Computed values

formula; space group; functional; density [g/cm³]; mean nearest-neighbor separation [angstrom]; lattice parameter a [angstrom]; cell length b [angstrom]; unit-cell edge length c [angstrom]; mean bond length between the Hg site and its 4 nearest neighbours [angstrom]
HgZnO2; C222; r2SCAN meta-GGA; 8.614; 2.040; 5.046; 13.86; 4.927; 2.272